the gas-phase ion-pair formation e⁻ + GaCl(OH) → GaCl⁺ + OH⁻ + e⁻ / B2GP-PLYP-D3(BJ)//ωB97X-D3(BJ) (remark: not checked against measurements) / thermodynamic threshold (T = 0 K) 10.18 eV
bare TiN(100) surface, F atom (bonded to Ti of the surface) of reacted HF (split into F (on Ti) and H (on Ti)), adsorbed at an areal density of 0.86/nm² / r2SCAN ΔSCF on r2SCAN+rVV10 geometries (remark: its lab check passed, but had no case like this; other products may be lower) / fluorine 1s electron binding energy below the Fermi level after calibration against a single experimental peak 684.00 eV
Si-terminated CaF2-type NiSi2(111) with a single F atom adsorbed per surface supercell, cleaved so that the top layer lies 0.78 Å above the next layer, (Ni), surface cell of 151 Å² / r2SCAN + Boltzmann transport (remark: this method missed its lab check on pure metals) / surface diffuseness 1 − p (0 = fully specular) 0.531 / surface-scattering contribution to the resistivity–thickness product per surface, thick-film limit 16.09 μΩ cm nm / diffuse scattering cross section per defect 5.3 Å² / resistivity-thickness product increment from surface defects, per unit areal density (1 nm⁻²), referenced to the clean surface 1.61 μΩ cm nm
SiO2 (amorphous, dried, strained exposed Si, 1.4 free OH/nm²), HfCl4 adsorbed on a full inhibitor layer of butanethiol (bound by BuSH → C4H9S* + H*; 0.7 per nm²), 1.45 nm² supercell / r2SCAN+rVV10 (remark: not checked against measurements; one patch of a glass that a learned potential made; the slab has a lower form) / molecular adsorption energy (negative if bound) -1.05 eV
Cu [#225], compression ∥ [110], all other σij = 0 / r2SCAN meta-GGA / lowest normal-mode frequency of a small supercell at 4% compression strain (center-of-mass translations omitted, negative for an unstable mode) 3.10 THz / lowest normal-mode frequency of a small supercell at 6% compression strain (center-of-mass translations omitted, negative for an unstable mode) 2.77 THz
gaseous MoOFCl, name: chlorofluorooxomolybdenum / ωB97M-V without VV10//ωB97X-D3(BJ) / permanent electric dipole moment 0.38 D
amorphous indium gallium zinc oxide with an atomic ratio of In:Ga:Zn = 2:1:2, O atom (bonded to 3 In and 1 Zn; 2.92 Å from the defect) at an O vacancy holding one H (charge -1; as H on metal; the missing O was bonded to 2 Ga and 1 Zn; nearest metals Zn at 1.7 Å, Ga at 1.8 Å, Ga at 2.6 Å, Zn at 2.9 Å and In at 3.2 Å) / LAK on r2SCAN geometries (remark: such values missed their lab check; a learned potential made the glass; it may ionize in a larger cell; metals trap two of the electrons, and in HSE06 such forms are almost never as stable as charge +1; includes a lasting rearrangement of the glass) / C_Q(¹⁷O) 4.04 MHz
H-covered Si(001)-2×1, with its top layer of Ge, reaction H* + H* → H2(g) (recombinative desorption; both atoms leave one Ge atom) with both atoms from the first of two neighbouring top atoms that aren't dimerised (GeH-H and GeH-H), 2.36 nm² cell / r2SCAN+rVV10 / TS distance between the two H atoms that become bonded 1.23 Å / R(Ge-H) in the transition-state geometry, shorter of the two bonds broken 1.59 Å / TS bond length of the longer of the two Ge–H bonds that are cleaved 1.71 Å / lower-bound estimate of the transition structure's imaginary frequency 1122 cm-1
wurtzite AlN with Zn on 4.17% of the cation sites and Ge on 4.17% of the cation sites, stress-free, one quasi-random Al44Zn2Ge2N48 cell / HSE06 hybrid DFT / stiffened longitudinal acoustic velocity along c 10.73 km s⁻¹
gas-phase reaction Si(CH3)3(N(C(CH3)(NCH(CH3)2))(CH(CH3)2)) → Si(CH3)3(N(C(CH3)(NH))(CH(CH3)2)) + CH3CHCH2 / transition-state theory on PBE0-D3(BJ) with Lindemann falloff (remark: the same calculation in ωB97M-V missed its lab check on main-group rates) / log10 k (s⁻¹) at 300 °C in 100 Pa N2 -10.8
gaseous isobutene, C atom (bonded to 2 H and C), gas phase, single molecule / RPBE ΔSCF on r2SCAN+rVV10 geometries / C 1s BE (vs. E_vac, one-point calibration to experiment) 289.74 eV / C 1s CLS relative to C coordinated to 4 H in an isolated CH4 molecule -1.10 eV
ZrO2 [#29], iridium at the zirconium position (Ir_{Zr}) / r2SCAN with HSE06 band edges (remark: a further charge may be stable) / lowest value of q among the stable charge states -3 e
wurtzite GaN [#186], aluminum–nitrogen defect pair (Al_{Ga}–N_{i}), charge +1, spin 1, about Cs symmetry, nucleus: N with 1 N at 1.26 Å and 2 Ga at 1.96 Å, part of the defect and with the most spin / PBEsol on HSE06 geometries / ¹⁴N Fermi contact hyperfine constant 7.54 MHz / b(¹⁴N) in A∥ = a + 2b 11.1 MHz / ¹⁴N quadrupole coupling constant e²qQ/h 0.55 MHz / site spin magnetisation (Voronoi-cell integration) 0.753 electrons
N on O's site in amorphous In-Ga-Zn oxide (In:Ga:Zn = 3:1:2), at an O site originally bonded to In at 2.03 Å, In at 2.05 Å, In at 2.08 Å, Fermi level at the conduction band minimum, against ½N2 and ½O2 / HSE06 hybrid DFT (remark: a learned potential made the glass; not checked against measurements, and a related check on crystals missed; one site in one model) / E^f (q = +1) 6.33 eV / E^f (q = -1) 4.54 eV
gas-phase reaction Al(CH3CH(CH2)CH3)F2 → AlF2 + CH3CH(CH2)CH3 / r2SCAN-D4//PBE0-D3(BJ) (remark: not checked against measurements) / ΔrH(298 K) 311.7 kJ mol⁻¹
aqueous hydrolysis of the silicon–nitrogen bond by H2O in silicon nitride modeled as the Si(NH2)2F-NHSiH3 cluster, alt. to lowest path found, associative mechanism, pure H₂O, 3 additional explicit H₂O / ωB97M-V/SMD//B3LYP-D4 (remark: this method missed its lab check; the vibrations don't confirm a saddle; ωB97M-V's Si-N barriers are far below those from measured etch rates) / ΔG‡(25 °C, largest rise from reactants or any earlier minimum) 64.3 kJ mol⁻¹
Sr2LiGe3 [#69], r2SCAN-relaxed structure, a < b < c / HSE06 hybrid DFT / areal ballistic conductance for transport normal to the (001) plane 0.0729 ×10¹⁵ S/m² / areal ballistic conductance for transport normal to the (100) plane 0.110 ×10¹⁵ S/m² / areal ballistic conductance for transport normal to the (010) plane 0.0559 ×10¹⁵ S/m² / areal ballistic conductance for transport normal to the (110) plane 0.0876 ×10¹⁵ S/m² / areal ballistic conductance for transport normal to the (101) plane 0.101 ×10¹⁵ S/m² / areal ballistic conductance for transport normal to the (011) plane 0.0688 ×10¹⁵ S/m²
reaction Ir(cyclo[CH2CHCHCHCHCH])(MeCp)* → Ir(MeCp)* + cyclo[CH2CHCHCHCHCH]* on Ir(211) / optB88-vdW//rev-vdW-DF2 (remark: the same calculation in rev-vdW-DF2 missed its lab check; a pose with a barely broken bond is lower; an earlier saddle may be higher; the top lies below the separated reactants or products) / activation energy (Ea) relative to the adsorbed reactant state -0.04 eV
CF4 on fluorinated alpha-Al2O3(0001) with 15.3 bridge-bonded F per nm², intact molecule, surface coverage 0.73 nm^-2 / r2SCAN+rVV10 (remark: not checked against measurements) / adsorption energy, negative when adsorption is favourable -0.21 eV
the first intermediate in the aqueous cleavage of the Si-N bond of Si(OH)3-NH2 (a cluster model of silicon nitride) by F⁻, 3 further explicit waters, etchant at 1 mol/L, associative path; at this point: adduct / ωB97M-V/SMD//B3LYP-D4 / WBI(Si–N_leaving) 0.73 / intrinsic atomic orbital (IAO) charge on the Si center 1.86 e / intrinsic atomic orbital (IAO) charge of the departing nitrogen -1.02 e / Wiberg bond index (WBI) for the new Si-F bond 0.45
aqueous reaction Si(NH2)3(NHSi(OH)3) + H3PO4 → Si(NH2)3(OP(O)(OH)2) + Si(OH)3(NH2), 1 molar in pure water, molecules treated as undissociated, explicit solvent omitted / ωB97M-V/C-PCM//B3LYP-D4 (remark: checked against only a few measurements) / reaction free energy at 25 °C -65.2 kJ mol⁻¹
tantalum adatom on the silicon-terminated (10-11) face of C40-phase TaSi2, as-cleaved surface cell kept, top atoms shifted to the lowest minimum found / r2SCAN meta-GGA (remark: not checked against measurements; its lowest form is Ta on Si's site plus Si adatom; a lower path may exist) / Vineyard frequency prefactor, hop along [010] 0.43 THz / size of the imaginary frequency along the reaction coordinate at the transition state, migration along [010] 2.5 THz
HBr on the (111) face of fluorinated bixbyite Y2O3 with 3.1 bridging F/nm², intact molecule, surface coverage 0.52 nm^-2 / r2SCAN+rVV10 (remark: at best metastable, as a reacted form is lower in r2SCAN+rVV10) / adsorbate net charge from Bader analysis 0.00 e / adsorbate-induced shift of the vacuum level -0.18 eV
clean molybdenum (110) surface, reaction Ru(tmm)(CO)3 → C7H5O3Ru* + H* (by C-H scission; Ru(tmm)(CO)3 = tricarbonyl(trimethylenemethane)ruthenium) at a full inhibitor layer of acetic acid (bound by AcOH → C2H3O* + O* + ½ H2; 3.9 per nm²), lateral cell area 1.54 nm², under 10 Pa of gas / transition-state theory on optB88-vdW//r2SCAN+rVV10 (remark: not checked against measurements; an unconfirmed saddle; the inhibitors move aside, over an unknown barrier; with estimated vibrations) / activation energy for reaction out of the adsorbed state from the Arrhenius equation at 250 °C 0.55 eV / log10(k/s⁻¹) from the adsorbed state at 250 °C 5.3 / lg(k_rev/s⁻¹), T = 250 °C 10.1 / log10 of the reaction probability per surface collision at 250 °C -7.3